DFT results

Compound; Symmetry; Case; Method; Strain energy [meV atom⁻¹]; Average of the two in-plane principal stresses (tension taken as positive) [GPa]
GaAlO3; Cm, No. 8; (001) in-plane biaxial strain of -3%, no out-of-plane cell relaxation; SevenNet-0+D3(BJ) (machine-learned potential); 23.31; -12.94